MgAgGa2 (space group P4/mmm) / DFT-r2SCAN (remark: metallic, and in good metals electrons carry most of the heat) / Pugh's ductility index (B/G): 4.26 / longitudinal sound velocity v_L: 3.77 km s⁻¹ / transverse sound velocity: 1.59 km s⁻¹ / mean acoustic wave velocity: 1.80 km s⁻¹ / Debye temperature θ_D: 207 K / minimum lattice thermal conductivity κ_min: 0.58 W m-1 K-1
ordered Cs₀.₅Rb₁.₅CuAs (space group Pm, monoclinic) / r²SCAN+rVV10 / Pugh's ductility index (B/G): 2.62 / longitudinal sound velocity v_L: 2.72 km s⁻¹ / transverse sound velocity: 1.37 km s⁻¹ / mean acoustic wave velocity: 1.53 km s⁻¹ / Debye temperature θ_D: 145 K / minimum lattice thermal conductivity κ_min: 0.31 W m-1 K-1
Cd2Ge7O16 (space group P-4b2) / DFT-r2SCAN / Pugh's ductility index (B/G): 3.15 / longitudinal sound velocity v_L: 5.81 km s⁻¹ / transverse sound velocity: 2.75 km s⁻¹ / mean acoustic wave velocity: 3.09 km s⁻¹ / Debye temperature θ_D: 403 K / minimum lattice thermal conductivity κ_min: 1.2 W m-1 K-1
Ta2S3 (space group P21/m) / DFT-r2SCAN (remark: metallic, and in good metals electrons carry most of the heat) / Pugh's ductility index (B/G): 1.80 / longitudinal sound velocity v_L: 4.41 km s⁻¹ / transverse sound velocity: 2.49 km s⁻¹ / mean acoustic wave velocity: 2.77 km s⁻¹ / Debye temperature θ_D: 316 K / minimum lattice thermal conductivity κ_min: 0.77 W m-1 K-1
SrZrNbIr₂ (space group I-4m2, tetragonal) / DFT-r2SCAN (remark: metallic, and in good metals electrons carry most of the heat) / Pugh's ductility index (B/G): 2.90 / longitudinal sound velocity v_L: 4.42 km s⁻¹ / transverse sound velocity: 2.15 km s⁻¹ / mean acoustic wave velocity: 2.41 km s⁻¹ / Debye temperature θ_D: 256 K / minimum lattice thermal conductivity κ_min: 0.62 W m-1 K-1
BaAsO3 (space group P1) / DFT-r2SCAN / Pugh's ductility index (B/G): 1.74 / longitudinal sound velocity v_L: 3.21 km s⁻¹ / transverse sound velocity: 1.83 km s⁻¹ / mean acoustic wave velocity: 2.03 km s⁻¹ / Debye temperature θ_D: 229 K / minimum lattice thermal conductivity κ_min: 0.55 W m-1 K-1
Mg2Ir2B (space group Immm) / DFT-r2SCAN (remark: metallic, and in good metals electrons carry most of the heat) / Pugh's ductility index (B/G): 2.83 / longitudinal sound velocity v_L: 4.63 km s⁻¹ / transverse sound velocity: 2.27 km s⁻¹ / mean acoustic wave velocity: 2.55 km s⁻¹ / Debye temperature θ_D: 312 K / minimum lattice thermal conductivity κ_min: 0.86 W m-1 K-1
Pt₂ZrAl (space group P6₃/mmc, hexagonal) / DFT-r2SCAN (remark: metallic, and in good metals electrons carry most of the heat) / Pugh's ductility index (B/G): 2.69 / longitudinal sound velocity v_L: 4.83 km s⁻¹ / transverse sound velocity: 2.41 km s⁻¹ / mean acoustic wave velocity: 2.70 km s⁻¹ / Debye temperature θ_D: 312 K / minimum lattice thermal conductivity κ_min: 0.81 W m-1 K-1